DFT results

| Crystal | Symmetry | Case | Theory | Electron affinity [eV] |
|---|---|---|---|---|
| niobium dioxide (NbO2) | #14 | (001) face, 10.1 Å film | r²SCAN | 4.13 |
| (10-10) PtPd3Te8 surface | #164 | 3.5 Å film | r²SCAN | 4.51 |
| Mg5CdS6 | - | (010) film, about 11 Å thick ({110} on the underlying cubic axes), with Se for the outermost S | r²SCAN | 3.37 |
| (001) YGaF6 surface | #225 | 12.2 Å film | HISS | 2.59 |